DFT results

tetragonal MgPdPt14 in #123 by DFT-r2SCAN => interband ε2 (3 eV) 11, interband ε2 (5 eV) 4.7